Task: estimate the transition-state theory on RPBE//r²SCAN+rVV10 result for the etch step (*O)SiF3 + CHF3(g) → *OCHF2 + SiF4(g) (CHF3 breaking the last Si-O back bond; once the site has reacted with 2 HF) on fluorine-covered α-cristobalite SiO$_2$(101) at 4.9 F atoms/nm² (simulation cell of 1.63 nm²) (remark: r2SCAN+rVV10 missed its lab check on barriers).
Answer: log10 of the elementary-step rate per free surface site in s⁻¹ from the gas at p = 1 Torr and T = 25 °C -54.9, log10 of the elementary-step rate per free surface site in s⁻¹ from the gas at p = 1 Torr and T = 250 °C -31.0 and log10 of the elementary-step rate per free surface site in s⁻¹ from the gas at p = 1 Torr and T = 600 °C -18.1

Q: What does transition-state theory on r²SCAN+rVV10 give for the reaction GeH4(g) → GeH3* + H* (dissociative adsorption) at the two atoms of one dimer (bare Si and bare Si) on clean dimer-reconstructed Si(001)-2×1, four dimers per supercell (A = 1.18 nm² per surface cell) (remark: this method missed its lab check on barriers)?
A: The common logarithm of the barrier-crossing frequency per free site, in s⁻¹, from the gas at 1 Torr and 400 °C is 3.3, the common logarithm of the barrier-crossing frequency per free site, in s⁻¹, from the gas at 1 Torr and 600 °C is 3.3, the common logarithm of the barrier-crossing frequency per free site, in s⁻¹, from the gas at 1 Torr and 800 °C is 3.3, the common logarithm of the barrier-crossing frequency per free site, in s⁻¹, from the gas at 1 Torr and 1000 °C is 3.3, the lg(k/s⁻¹), adsorbed state → TS, at 400 °C is 9.8 and the lg(k/s⁻¹), adsorbed state → TS, at 600 °C is 10.4.

Task: estimate the transition-state theory on r²SCAN+rVV10 result for the reaction GeH3CH3(g) → GeH2CH3* + H* (dissociative adsorption) at two bonded surface atoms (bare Ge and bare Ge) on otherwise hydrogen-covered germanium (110) surface (A = 1.36 nm² per surface cell) (remark: this method missed its lab check on barriers).
Answer: common logarithm of the barrier-crossing frequency per free site, in s⁻¹, from the gas at 1 Torr and 300 °C -1.2, common logarithm of the barrier-crossing frequency per free site, in s⁻¹, from the gas at 1 Torr and 400 °C -0.7, common logarithm of the barrier-crossing frequency per free site, in s⁻¹, from the gas at 1 Torr and 500 °C -0.4, lg(k/s⁻¹), adsorbed state → TS, at 300 °C 5.9, lg(k/s⁻¹), adsorbed state → TS, at 400 °C 6.8 and lg(k/s⁻¹), adsorbed state → TS, at 500 °C 7.5

Q: What does transition-state theory on HSE06-D3(BJ)//r²SCAN+rVV10 give for the reaction Ge2H6(g) → Ge2H5* + H* (dissociative adsorption; Ge2H5 goes to the Ge atom and H to the Si atom) at the two atoms of one dimer (bare Si and bare Ge) on clean Si(001)-2×1 (2.36 nm² cell) (remark: r2SCAN+rVV10 missed its lab check on barriers; a barrierless path may exist)?
A: The common logarithm of the barrier-crossing frequency per free site, in s⁻¹, from the gas at 1 Torr and 600 °C is 4.0, the common logarithm of the barrier-crossing frequency per free site, in s⁻¹, from the gas at 1 Torr and 800 °C is 3.6, the common logarithm of the barrier-crossing frequency per free site, in s⁻¹, from the gas at 1 Torr and 1000 °C is 3.3, the lg(k/s⁻¹), adsorbed state → TS, at 400 °C is 9.0, the lg(k/s⁻¹), adsorbed state → TS, at 600 °C is 9.8 and the lg(k/s⁻¹), adsorbed state → TS, at 800 °C is 10.3.

Q: What does transition-state theory on RPBE//r²SCAN+rVV10 give for the etch step (*C)3SiH + H(g) → (*C)2SiH2 + *C• (H• breaking the Si-C back bond, from the Si side) on H-covered 4H-SiC(0001) with one adatom bound to each topmost Si (simulation cell of 0.98 nm²) (remark: r2SCAN+rVV10 missed its lab check on barriers; a lower path may exist; on the hexagonally stacked one of this polytype's two terraces; semilocal DFT tends to lower or remove radicals' barriers)?
A: The log10 of the elementary-step rate per free surface site in s⁻¹ from the gas at p = 1 Torr and T = 25 °C is -6.5, the log10 of the elementary-step rate per free surface site in s⁻¹ from the gas at p = 1 Torr and T = 250 °C is -1.6 and the log10 of the elementary-step rate per free surface site in s⁻¹ from the gas at p = 1 Torr and T = 600 °C is 0.9.

Task: estimate the transition-state theory on r²SCAN+rVV10 result for the etch step (*N)3SiF + H2O(g) → (*N)2SiF(OH) + *NH (H2O breaking the Si-N back bond) on amorphous Si3N4 with 4.3 NH2 and 4.3 NH per nm² (site with one Si atom initially bonded to one F (1.59 Å) and three N (1.73, 1.76, 1.78 Å), 1.16 nm² surface cell) (remark: this method missed its lab check on barriers; its edge-sharing tetrahedra may be unusually reactive; one patch of a glass that a learned potential made; one site of one small amorphous model; the surface is metastable, as it has a lower form).
Answer: log10 of the gas-surface reaction rate per open site in s⁻¹ at 1 Torr and 25 °C, gas phase as the initial state -3.9, log10 of the gas-surface reaction rate per open site in s⁻¹ at 1 Torr and 250 °C, gas phase as the initial state -1.7, log10 of the gas-surface reaction rate per open site in s⁻¹ at 1 Torr and 600 °C, gas phase as the initial state -0.4, log10 of the rate coefficient in s⁻¹ for crossing the activation barrier from the adsorbed state, 25 °C -3.5, log10 of the rate coefficient in s⁻¹ for crossing the activation barrier from the adsorbed state, 250 °C 2.9 and log10 of the rate coefficient in s⁻¹ for crossing the activation barrier from the adsorbed state, 600 °C 6.2